monoclinic Cd5HgO6 [C2/m, #12] | PBEsol+D3 (remark: doubtful: it includes the strain energy of another functional's geometry) | ΔH_mix relative to HgO (C2/c) and CdO (C2/c): -12.53 meV/atom